First-principles data

bcc V(111)/trigonal SrZn₂P₂(0001) junction / r²SCAN+rVV10 (remark: this method failed a lab check: work of separation) / work of separation 3.47 J/m²